Calculated properties

* MoTaMg₂O₆ in R3: r2SCAN+U conduction-band density-of-states effective mass 13 m0, effective density of states in the conduction band at 300 K 1.1e+21 cm^-3, energy separation to the next conduction band of the same spin 0.03 eV, effective mass (holes) 15 m0, valence band DOS mass 24 m0, NV (300 K) 3e+21 cm^-3
* Sn₄Ga₂Ca₃ in C2/m: r2SCAN meta-GGA optical reflectivity R at 450 nm 54 %, optical reflectivity R at 550 nm 52 %, optical reflectivity R at 633 nm 48 %, optical reflectivity R at 650 nm 48 %
* GaWHf in Pmmn: r2SCAN meta-GGA calculated band-gap energy (incl. SOC) 0.00 eV
* AlTa₂ZrC₂ in P6₃/mmc: r2SCAN meta-GGA average Bader volume per Zr atom 11.3 Å3, average Bader volume per Ta atom 15.3 Å3, average Bader volume per Al atom 17.1 Å3, average Bader volume per C atom 12.3 Å3
* SnPd₆Sr₂As in R3̄m: r2SCAN meta-GGA orbital-resolved DOS at EF for Sr 4d (eV⁻¹ per Sr atom) 0.28, orbital-resolved DOS at EF for Pd 4d (eV⁻¹ per Pd atom) 0.25, orbital-resolved DOS at EF for Sn 5s (eV⁻¹ per Sn atom) 0.026, orbital-resolved DOS at EF for Sn 5p (eV⁻¹ per Sn atom) 0.90, orbital-resolved DOS at EF for As 4s (eV⁻¹ per As atom) 0.076, orbital-resolved DOS at EF for As 4p (eV⁻¹ per As atom) 0.23
* Mo₅Nb₆Si in Immm: r2SCAN meta-GGA colour parameter L* 82, color coordinate a* 0.00, CIELAB yellow-blue coordinate b* 3, chroma in the CIE L*a*b* colour space 3
* CoFeTi₂ in Fm3̄m: r2SCAN meta-GGA average partial charge on titanium by Bader partitioning 1.29 e, average partial charge on iron by Bader partitioning -1.27 e, average partial charge on cobalt by Bader partitioning -1.30 e
* Sn₂BiNaS₄ in Fmm2: r2SCAN meta-GGA average volume per atom 25 Å³ per atom
* Bi₃La₈Te₄Se in R3̄m: r2SCAN+rVV10 colour parameter L* 60, color coordinate a* 1, CIELAB yellow-blue coordinate b* -6, chroma in the CIE L*a*b* colour space 6
* Dy3(SeO3)4F in P63mc: r2SCAN meta-GGA electron effective mass 10.00 m0
* Li₂TeCl₆ in P3̄1m: r2SCAN shifted to the HSE06 gap with spin–orbit coupling direct absorption edge (α = 1 μm⁻¹) 3.12 eV, calculated absorption onset energy minus bandgap 0.00 eV, direct absorption edge (α = 10 μm⁻¹) 3.36 eV, α at 589 nm (direct transitions only) 0.00 per μm, ideal solar cell efficiency η (thickness L = 0.5 μm, direct absorption) 3.2 %
* CuBaP in Cmcm: r2SCAN+rVV10 average partial charge on barium by Bader partitioning 1.38 e, average partial charge on copper by Bader partitioning -0.08 e, average partial charge on phosphorus by Bader partitioning -1.30 e
* ordered Ta₀.₃Nb₀.₇ in C2/m: r2SCAN meta-GGA Fermi-level density of states 1.33 per eV per atom
* NbCrTe₅ in P2₁/m: r2SCAN+rVV10 average volume per atom 28 Å³ per atom
* In₂Ru₂LaB in P4/mmm: r2SCAN meta-GGA optical reflectivity R at 450 nm 46 %, optical reflectivity R at 550 nm 42 %, optical reflectivity R at 633 nm 45 %, optical reflectivity R at 650 nm 47 %
* BiAuMg in F4̄3m: r2SCAN+rVV10 incompressibility 73 GPa